Relaxed structures from a DFT study of these cases:
- the reaction Cu* + NH3(g) → Cu(NH3)* at a top Cu atom (originally bonded to 3 Cl) on CuCl(110)
- the reaction Cu(NH3)* + Cl* → Cu vacancy + CuCl(NH3)(g) at a top Cu atom (originally bonded to 3 Cl) on CuCl(110)
- the reaction Cu* + Cl* → Cu vacancy + CuCl(g) at a top Cu atom (originally bonded to 3 Cl) on CuCl(110)
- the reaction Cu* + Cl* + NH3(g) → Cu vacancy + CuCl(NH3)(g) at a top Cu atom (originally bonded to 3 Cl) on CuCl(110)
- the etch reaction CuCl(s) + NH3(g) → CuCl(NH3)(g) of bulk CuCl (F-43m)
- a top Cu atom (originally bonded to 3 Cl) carrying 1 NH3 on CuCl(110)

They can include metastable forms and reference structures, such as a clean host or a free molecule. Learned potentials proposed many of the starting structures, and made any amorphous part.

A slab (Cl40Cu40H3N), relaxed in r2SCAN+rVV10 with the first 32 atoms held:
84
Lattice="13.0353 0 0 -4.3451 12.2898 0 0 0 27.5" pbc="T T F"
Cl 12.092 0.632 6
Cl 7.573 3.756 6.148
Cl -0.889 9.803 6.06
Cl 0.627 3.82 6.333
Cl 3.107 6.953 6.313
Cl 5.099 0.715 6.448
Cl 9.608 7.147 6.45
Cl 5.309 10.296 6.463
Cu 8.016 5.711 7.099
Cu 1.366 5.764 7.077
Cu 10.294 0.225 7.222
Cu 11.758 2.483 7.181
Cu 5.871 2.699 7.224
Cu 3.611 8.974 7.188
Cu -2.691 9.455 7.328
Cu -1.094 11.67 7.266
Cu 2.145 3.43 7.918
Cu 6.045 8.844 7.964
Cu 6.531 0.424 8.143
Cu -1.965 7.074 8.071
Cl 1.945 0.923 8.221
Cl 4.275 4.064 8.2
Cu 4.342 6.754 8.201
Cu 12.612 0.35 8.257
Cu 8.169 3.28 8.26
Cl 10.572 4.003 8.264
Cu -0.366 9.421 8.283
Cl 8.449 10.142 8.255
Cl 1.986 10.181 8.281
Cl 8.697 0.835 8.622
Cl 6.624 6.789 8.587
Cl 0.17 7.002 8.607
Cu 11.779 2.797 9.728
Cu 5.544 2.878 9.714
Cu 3.291 8.995 9.706
Cu -1.205 12.179 9.848
Cu -3.182 9.355 9.853
Cl 0.946 3.764 10.008
Cl 5.414 9.927 10.122
Cl 5.352 0.668 10.236
Cl 9.881 6.981 10.193
Cl 3.261 6.821 10.299
Cl 11.837 0.638 10.371
Cl 7.592 3.809 10.38
Cl -1.03 9.955 10.404
Cu 1.1 5.951 10.702
Cu 5.258 12.114 10.745
Cu 7.882 6.074 10.786
Cl 4.251 3.718 11.693
Cl 2.203 0.842 11.903
Cl 11.064 3.889 11.931
Cl 2.31 9.953 11.926
Cl 8.641 9.998 11.935
Cu 1.857 3.47 12.055
Cl 6.351 7.038 12.198
Cu 6.289 9.52 12.173
Cl 8.401 0.842 12.334
Cu 10.54 6.278 12.282
Cl -0.113 7.049 12.286
Cu 0.133 0.291 12.423
Cu 8.917 4.029 12.424
Cu 1.747 12.165 12.403
Cu 4.064 5.787 12.499
Cu 0.203 9.723 12.583
Cu 1.585 5.799 13.195
Cu 9.681 8.56 13.228
Cu -0.542 2.644 13.259
Cu 8.196 6.34 13.304
Cu 3.98 9.39 13.276
Cu 5.394 11.64 13.266
Cu -0.638 12.001 13.359
Cu 5.11 3.659 13.755
Cl 11.69 0.685 14.014
Cl 7.421 4.164 14.031
Cl 3.246 7.162 14.045
Cl -1.453 10.024 14.01
Cl 5.249 1.123 14.076
Cl 1.173 3.78 14.183
Cl 5.815 9.793 14.443
Cl 10.039 6.814 14.505
N 4.361 4.116 15.538
H 3.421 3.742 15.636
H 4.291 5.121 15.663
H 4.924 3.744 16.296

A slab (Cl40Cu40H3N), relaxed in r2SCAN+rVV10 with the first 32 atoms held:
84
Lattice="13.0353 0 0 -4.3451 12.2898 0 0 0 27.5" pbc="T T F"
Cl 12.092 0.632 6
Cl 7.573 3.756 6.148
Cl -0.889 9.803 6.06
Cl 0.627 3.82 6.333
Cl 3.107 6.953 6.313
Cl 5.099 0.715 6.448
Cl 9.608 7.147 6.45
Cl 5.309 10.296 6.463
Cu 8.016 5.711 7.099
Cu 1.366 5.764 7.077
Cu 10.294 0.225 7.222
Cu 11.758 2.483 7.181
Cu 5.871 2.699 7.224
Cu 3.611 8.974 7.188
Cu -2.691 9.455 7.328
Cu -1.094 11.67 7.266
Cu 2.145 3.43 7.918
Cu 6.045 8.844 7.964
Cu 6.531 0.424 8.143
Cu -1.965 7.074 8.071
Cl 1.945 0.923 8.221
Cl 4.275 4.064 8.2
Cu 4.342 6.754 8.201
Cu 12.612 0.35 8.257
Cu 8.169 3.28 8.26
Cl 10.572 4.003 8.264
Cu -0.366 9.421 8.283
Cl 8.449 10.142 8.255
Cl 1.986 10.181 8.281
Cl 8.697 0.835 8.622
Cl 6.624 6.789 8.587
Cl 0.17 7.002 8.607
Cu 11.779 2.797 9.728
Cu 5.543 2.878 9.714
Cu 3.292 8.995 9.705
Cu -1.204 12.182 9.848
Cu -3.182 9.354 9.852
Cl 0.946 3.763 10.007
Cl 5.415 9.928 10.122
Cl 5.353 0.668 10.236
Cl 9.881 6.98 10.192
Cl 3.261 6.821 10.299
Cl 11.837 0.638 10.371
Cl 7.591 3.808 10.38
Cl -1.03 9.957 10.403
Cu 1.101 5.95 10.702
Cu 5.259 12.115 10.746
Cu 7.881 6.073 10.786
Cl 4.253 3.718 11.695
Cl 2.203 0.842 11.904
Cl 11.063 3.891 11.932
Cl 2.311 9.955 11.927
Cl 8.64 9.997 11.936
Cu 1.858 3.472 12.054
Cl 6.351 7.039 12.198
Cu 6.29 9.521 12.172
Cl 8.402 0.843 12.334
Cu 10.541 6.278 12.282
Cl -0.112 7.049 12.285
Cu 0.133 0.292 12.423
Cu 8.916 4.032 12.424
Cu 1.747 12.164 12.406
Cu 4.065 5.787 12.5
Cu 0.203 9.725 12.581
Cu 1.586 5.799 13.196
Cu 9.682 8.559 13.227
Cu -0.543 2.643 13.258
Cu 8.198 6.344 13.304
Cu 3.981 9.391 13.275
Cu 5.393 11.64 13.267
Cu -0.637 12.002 13.359
Cu 5.112 3.663 13.757
Cl 11.69 0.685 14.015
Cl 7.421 4.166 14.032
Cl 3.247 7.162 14.045
Cl -1.45 10.024 14.01
Cl 5.249 1.123 14.075
Cl 1.173 3.779 14.182
Cl 5.814 9.793 14.443
Cl 10.04 6.815 14.505
N 4.356 4.116 15.54
H 3.424 3.726 15.641
H 4.27 5.121 15.659
H 4.927 3.758 16.299

A slab (Cl40Cu40H3N), relaxed in r2SCAN+rVV10 with the first 32 atoms held:
84
Lattice="13.0353 0 0 -4.3451 12.2898 0 0 0 27.5" pbc="T T F"
Cl 12.092 0.632 6
Cl 7.573 3.756 6.148
Cl -0.889 9.803 6.06
Cl 0.627 3.82 6.333
Cl 3.107 6.953 6.313
Cl 5.099 0.715 6.448
Cl 9.608 7.147 6.45
Cl 5.309 10.296 6.463
Cu 8.016 5.711 7.099
Cu 1.366 5.764 7.077
Cu 10.294 0.225 7.222
Cu 11.758 2.483 7.181
Cu 5.871 2.699 7.224
Cu 3.611 8.974 7.188
Cu -2.691 9.455 7.328
Cu -1.094 11.67 7.266
Cu 2.145 3.43 7.918
Cu 6.045 8.844 7.964
Cu 6.531 0.424 8.143
Cu -1.965 7.074 8.071
Cl 1.945 0.923 8.221
Cl 4.275 4.064 8.2
Cu 4.342 6.754 8.201
Cu 12.612 0.35 8.257
Cu 8.169 3.28 8.26
Cl 10.572 4.003 8.264
Cu -0.366 9.421 8.283
Cl 8.449 10.142 8.255
Cl 1.986 10.181 8.281
Cl 8.697 0.835 8.622
Cl 6.624 6.789 8.587
Cl 0.17 7.002 8.607
Cu 11.784 2.779 9.704
Cu 5.566 2.938 9.713
Cu 3.227 9.117 9.84
Cu -3.206 9.304 9.862
Cu -1.285 12.13 9.851
Cl 0.968 3.734 10.026
Cl 5.428 9.891 10.137
Cl 5.336 0.701 10.214
Cl 9.857 6.964 10.203
Cl 3.236 6.86 10.251
Cl 11.887 0.634 10.382
Cl 7.615 3.802 10.374
Cl -1.036 9.94 10.412
Cu 1.123 5.944 10.671
Cu 5.315 12.073 10.701
Cu 7.854 6.077 10.792
Cl 4.436 3.711 11.84
Cl 2.236 0.797 11.946
Cl 11.024 3.746 11.918
Cl 8.626 9.997 11.913
Cu 2.162 3.77 11.971
Cl 2.189 9.955 11.951
Cl 6.304 6.971 12.198
Cu 6.272 9.436 12.209
Cu 6.134 0.53 12.29
Cl 8.524 0.937 12.269
Cu 3.991 5.889 12.296
Cu 10.282 5.906 12.266
Cl -0.213 6.919 12.255
Cu 0.166 0.097 12.436
Cu 8.898 3.616 12.538
Cu 0.035 9.204 12.483
Cu 1.581 5.9 13.215
Cu 3.883 9.445 13.229
Cu 5.392 11.611 13.226
Cu 3.859 0.142 13.307
Cu -0.618 2.473 13.304
Cu -2.843 9.177 13.294
Cu 7.98 5.849 13.359
Cu 5.059 2.436 13.679
Cl 11.708 0.531 14.045
Cl 1.069 3.764 13.982
Cl 7.32 3.82 14.068
Cl 3.271 7.088 14.064
Cl 9.705 7.108 14.099
Cl -1.101 10.257 14.11
Cl 5.696 9.744 14.432
Cl 5.742 0.41 14.492
H 4.238 4.513 15.026
N 4.199 3.513 15.208
H 3.218 3.289 15.347
H 4.68 3.352 16.086

A slab (Cl40Cu40H3N), relaxed in r2SCAN+rVV10 with the first 32 atoms held:
84
Lattice="13.0353 0 0 -4.3451 12.2898 0 0 0 27.5" pbc="T T F"
Cl 12.092 0.632 6
Cl 7.573 3.756 6.148
Cl -0.889 9.803 6.06
Cl 0.627 3.82 6.333
Cl 3.107 6.953 6.313
Cl 5.099 0.715 6.448
Cl 9.608 7.147 6.45
Cl 5.309 10.296 6.463
Cu 8.016 5.711 7.099
Cu 1.366 5.764 7.077
Cu 10.294 0.225 7.222
Cu 11.758 2.483 7.181
Cu 5.871 2.699 7.224
Cu 3.611 8.974 7.188
Cu -2.691 9.455 7.328
Cu -1.094 11.67 7.266
Cu 2.145 3.43 7.918
Cu 6.045 8.844 7.964
Cu 6.531 0.424 8.143
Cu -1.965 7.074 8.071
Cl 1.945 0.923 8.221
Cl 4.275 4.064 8.2
Cu 4.342 6.754 8.201
Cu 12.612 0.35 8.257
Cu 8.169 3.28 8.26
Cl 10.572 4.003 8.264
Cu -0.366 9.421 8.283
Cl 8.449 10.142 8.255
Cl 1.986 10.181 8.281
Cl 8.697 0.835 8.622
Cl 6.624 6.789 8.587
Cl 0.17 7.002 8.607
Cu 11.801 2.799 9.713
Cu 5.466 2.856 9.729
Cu 3.265 9.016 9.734
Cu 3.293 0.086 9.853
Cu -3.221 9.299 9.862
Cl 0.966 3.733 10.029
Cl 3.235 6.806 10.249
Cl 9.84 6.986 10.205
Cl 5.411 9.89 10.151
Cl 5.475 0.666 10.301
Cl 11.834 0.641 10.358
Cl 7.563 3.826 10.351
Cl -1.09 10.053 10.362
Cu 1.104 5.921 10.68
Cu 5.127 12.032 10.723
Cu 7.872 6.053 10.86
Cl 2.177 0.909 11.903
Cl 4.44 3.7 11.878
Cl 11.026 3.863 11.904
Cl 2.087 9.776 11.884
Cl 8.61 10.024 11.921
Cu 2.168 3.682 11.999
Cl 6.298 7.023 12.203
Cu 6.286 9.464 12.231
Cu 0.097 0.16 12.344
Cl 8.775 1.2 12.287
Cu 3.974 5.849 12.313
Cu 10.32 6.077 12.308
Cl -0.228 6.929 12.252
Cu 2.939 11.809 12.315
Cu -0.323 9.19 12.424
Cu 8.858 3.876 12.459
Cu 3.809 0.231 13.203
Cu 1.575 5.845 13.209
Cu 3.841 9.513 13.201
Cu 5.396 11.673 13.237
Cu -0.748 2.504 13.259
Cu -2.846 9.226 13.309
Cu 7.989 6.031 13.432
Cl 5.842 0.433 14.022
Cu 5.002 2.449 14.005
Cl 1 3.762 13.978
Cl 3.239 7.123 14.018
Cl 11.753 0.532 14.078
Cl 7.369 3.972 14.1
Cl -1.135 10.379 14.123
Cl 9.743 7.194 14.199
Cl 5.638 9.789 14.438
H 4.371 4.721 14.91
H 3.165 3.678 15.249
N 4.178 3.768 15.214
H 4.527 3.685 16.162
